Simulation summary

Ga2Te2BrI (space group Cm) was studied in optPBE-vdW, where its bulk modulus equals 13 GPa.
CHf$_2$P (space group #194) was studied in PBEsol, where its bulk modulus equals 194 GPa.
Be$_2$Bi$_2$LiNa (space group #164) was studied in PBEsol, where its bulk modulus equals 34 GPa.
Within PET-MAD-S 1.6 (machine-learned potential), GePTl (space group #156) is found to have a bulk modulus of 57 GPa.
Within PBEsol, AlCaPt$_2$Ti (space group #119) is found to have a bulk modulus of 119 GPa.
3C-carborundum (space group #216) was studied in PET-OMAD-S (machine-learned potential), where its bulk modulus equals 213 GPa. In the lab, it shows a bulk modulus of 225 GPa (cubic).
Within SG4, BaCdSe$_2$ (space group #194) is found to have a bulk modulus of 52 GPa.
Within GFN1-xTB (tight binding), ordered Sn$_{0.375}$Si$_{0.625}$ (space group #121) is found to have a bulk modulus of 74 GPa.
BaFNaSe (space group #129) was studied in N12, where its bulk modulus equals 38 GPa.
Within PBEsol, Mg4LaAg (space group P4/mmm) is found to have a bulk modulus of 43 GPa.
CdMgS$_4$Zn$_2$ (space group #82) was studied in PBEsol, where its bulk modulus equals 68 GPa.
Within HSE06+D3(BJ), PtS$_2$Se$_2$Ti (space group #164) is found to have a bulk modulus of 55 GPa.
Within PET-MAD-S 1.6 (machine-learned potential), As$_3$GaIn$_5$Sb$_3$ (space group #156) is found to have a bulk modulus of 49 GPa.
Within PBEsol, magnesium germanium diarsenide (space group #33) is found to have a bulk modulus of 56 GPa.
PtPdNi2Si2 (space group P4mm) was studied in MACE-MPA-0 (machine-learned potential), where its bulk modulus equals 183 GPa.
Al$_3$As$_2$InSb$_2$ (space group #160) was studied in LDA, where its bulk modulus equals 60 GPa.